According to r2SCAN+D3(BJ), MoWS2Te2 (Cm, #8) (+0.75% (100) biaxial strain) has an average volume per atom of 22.4 A^3/atom.
At the LDA level, GeSi2O6 (C2, #5) (remark: doubtful) shows a directionally averaged hole effective mass (harmonic mean) of 3.402 m_e.